Computed values

In9GaPb2 (space group Pmmm) | LDA (remark: doubtful: it includes the strain energy of another functional's geometry) | formation energy 0.01 eV per atom
YTa3N6 (space group P21/m) | HSE06 | formation energy -1.25 eV per atom